Calculated properties

Formula	Symmetry	Method	Remark	Calculated electronic band gap [eV]	experiment
CsCdNpTe3	Cmcm	DFT-HSE06	-	1.73	-
Rb3TbY2S6	C2/m	DFT-HSE06	4f levels left out	3.23	-
AgCuSn2Se4	Fmm2	DFT-HSE06	-	0.00	-
α-LAH	-	DFT-HSE06	-	5.73	-
Cu2MoO4	Fd-3m	DFT-HSE06	-	1.99	-
C5H5N3O4	P21/c	DFT-HSE06	-	3.97	-
Tl2PbGeS4	P21/c	DFT-HSE06	-	2.48	-
Cd3In2S6	R3	r2SCAN+rVV10	-	1.67	-
Ba3UN4	Fmm2	DFT-HSE06	-	1.82	-
MnFe2(PO4)3	C2/c	DFT-HSE06	-	2.25	-
YIr3Zn2	P6/mmm	DFT-r2SCAN	-	0.00	-
RbSeF6	R-3m	DFT-HSE06	-	1.75	-
NaGa(CO3)2	R-3	DFT-HSE06	-	5.93	-
C18H15FN2O2	P-1	r2SCAN+rVV10	-	3.07	-
Rb6ZnCl8	R-3	DFT-HSE06	-	5.75	-
27H-SiC	P3m1	DFT-HSE06	-	2.86	SiC (6H): band gap = 3.0 eV (indirect, approximate)
Y2NiSi2	C2/m	DFT-HSE06	-	0.00	-
V2MoS6	C2/m	DFT-HSE06	-	0.00	-
Cs2NbI2Cl4	I4/mmm	DFT-HSE06	-	1.16	-
KScF4	C2/m	DFT-HSE06	-	8.72	-
RbNiRu2O8	C2/m	DFT-HSE06	-	0.00	-
lithium hydrogen phosphate	Pmn21	DFT-HSE06	-	7.11	-
YInGe	Cmcm	DFT-HSE06	-	0.00	-
ordered ZnGe0.5Si0.5N2	I-42m	DFT-HSE06	-	3.22	-
Ho4OsBr4	C2/c	r2SCAN+rVV10	4f levels left out	0.89	-
Y2NiC4	Ibam	DFT-r2SCAN	-	0.00	-
Cu5AuZn6	Cmmm	DFT-r2SCAN	-	0.00	-
Sc4Pd7Ge6	Im-3m	DFT-r2SCAN	-	0.00	-
GdHICl	P-3m1	r2SCAN+rVV10	-	2.95	-
SrLa3NiCoO8	Pm	DFT-HSE06	-	2.06	-
CsSrPrBr6	P-31c	DFT-HSE06	4f levels left out	5.64	-
Gd(SO3)F	P21/m	DFT-HSE06	-	6.26	-